Calculated properties

time-dependent r2SCAN gives Si₁₅C₁₂N₄ (I4̄3m) a TDDFT principal electron energy-loss peak position of 22.9 eV.

time-dependent r2SCAN gives the lithium magnesium thorium sulfide Li₂MgThS₄ (I4̄2m) a TDDFT principal electron energy-loss peak position of 18.2 eV.

time-dependent r2SCAN gives the cerium manganese carbide Ce₃MnC₃ (Cmcm) a TDDFT principal electron energy-loss peak position of 31.4 eV.

time-dependent r2SCAN gives AlBS₃ (Cc) a TDDFT principal electron energy-loss peak position of 20.1 eV.

time-dependent r2SCAN gives the ruthenium arsenide RuAs (P6₃/mmc) a TDDFT principal electron energy-loss peak position of 23.7 eV.

time-dependent r2SCAN predicts that Ru₃Ir intermetallic (P6₃/mmc) has a TDDFT principal electron energy-loss peak position of 31.6 eV.

time-dependent r2SCAN predicts that BeRaSiS₄ (I4̄) has a TDDFT principal electron energy-loss peak position of 22.0 eV.

time-dependent r2SCAN predicts that WRe8Ir (Amm2) has a TDDFT principal electron energy-loss peak position of 28.5 eV.

time-dependent r2SCAN predicts that RePtBe₄ intermetallic (F4̄3m) has a TDDFT principal electron energy-loss peak position of 23.5 eV.

time-dependent r2SCAN predicts that Co11Si28 (R-3m) has a TDDFT principal electron energy-loss peak position of 20.3 eV.

time-dependent LDA gives the molybdenum rhenium boride MoRe₂B₆ (Cmcm) a TDDFT principal electron energy-loss peak position of 26.6 eV.

time-dependent r2SCAN gives Re5RuB2 (Amm2) a TDDFT principal electron energy-loss peak position of 29.4 eV.

time-dependent r2SCAN predicts that the osmium technetium nitride OsTc₇N₄ (P3̄m1) has a TDDFT principal electron energy-loss peak position of 30.5 eV.

time-dependent r2SCAN predicts that BeB₂C₂ (Pmmn) has a TDDFT principal electron energy-loss peak position of 25.2 eV.

time-dependent r2SCAN gives W5B4C (P-4m2) a TDDFT principal electron energy-loss peak position of 27.4 eV.

time-dependent r2SCAN gives the aluminum sulfide AlS (P6₃/mmc) a TDDFT principal electron energy-loss peak position of 17.3 eV.

time-dependent r2SCAN predicts that the osmium technetium nitride OsTc₃N₂ (P6₃/mmc) has a TDDFT principal electron energy-loss peak position of 30.8 eV.

time-dependent r2SCAN predicts that LiAlSi5 (Cmc21) has a TDDFT principal electron energy-loss peak position of 15.5 eV.

time-dependent r2SCAN predicts that Ir₄Pt intermetallic (R3̄m) has a TDDFT principal electron energy-loss peak position of 33.9 eV.

time-dependent r2SCAN gives MoReOs6 (P-6m2) a TDDFT principal electron energy-loss peak position of 30.0 eV.

time-dependent r2SCAN predicts that Al3BS6 (Pc) has a TDDFT principal electron energy-loss peak position of 19.5 eV.

time-dependent r2SCAN gives the tungsten iridium boride WIr₂B₆ (Cmcm) a TDDFT principal electron energy-loss peak position of 26.8 eV.

time-dependent r2SCAN gives the tungsten ruthenium boride WRuB₄ (P6̄m2) a TDDFT principal electron energy-loss peak position of 26.2 eV.

time-dependent r2SCAN predicts that Tc₈BC (P6̄m2) has a TDDFT principal electron energy-loss peak position of 28.5 eV.